First-principles data

Formula  Space group  System  Theory  Result
ScPd4Au5  P-1, no. 2  (001) face, 6.1 Å film  DFT (PBEsol)  N(E) within ~0.2 eV of E_F 0.343 states/eV per atom
ScInGa2N4  C2/m, no. 12  (010) face, 6.3 Å film  r2SCAN meta-GGA  electron affinity χ 3.95 eV
AuAg4  I4/m  (110) surface, 9.1 Å film  r2SCAN meta-GGA  WF 4.17 eV
Sr3AsSb  Pmmn, no. 59  (100) face, 7.1 Å film  HSEsol  theoretical minimum direct band gap 0.549 eV
VGeSb  P4/nmm, no. 129  -  DFT-LDA  N(E) within ~0.2 eV of E_F 0.344 states/eV per atom
Ta4C2SbAs  P-6m2, no. 187  (11-20) face, 6.6 Å film  HSE06 hybrid DFT  WF 4.27 eV
CaAu2GaAl  -  slab cut parallel to the (100) plane, about 8 Å thick, with Mg for the outermost Al  MS-B86bl  WF 3.49 eV
LaAgCuGe2  I-4m2, no. 119  (100) face, 6.4 Å film  r2SCAN meta-GGA  mean nearest-neighbour (NN) spacing 2.643 Å; height difference between the highest and lowest nuclei in the film 4.799 Å; minimum distance between any two atoms 2.479 Å
SrPtZn  P-6m2  Hg substituting for Zn, 1 in 8  GAM  substitution energy E_sub 0.28 eV
MgPb3S3Se  Cm, no. 8  -  r²SCAN+rVV10  theoretical energy gap 0.98 eV
MgSc2Pt2  P4/mbm, no. 127  (100) face, 7.5 Å film  PET-OMAD-S (machine-learned potential)  surface energy 1.51 J m-2
MgNi4O8  R-3m, no. 166  Ag-for-Ni substitution (Ag(Ni)) (site 2 of 2), 1 in 8  DFT (PBEsol)  a 5.744 Å; cell length c 14.72 Å; ⟨d_NN⟩ (dopant site, 6-fold coordination) 2.133 Å; change in average atomic volume 4.513 %